Calculated properties

According to r²SCAN+rVV10, UHg₃Se₂F₆ (C2/m) has a V/N of 20.3 Å³/atom. According to r²SCAN+rVV10, C$_{11}$H$_{20}$AuClN$_{4}$O (P$\bar{1}$, triclinic) has a V/N of 9.1 Å³/atom.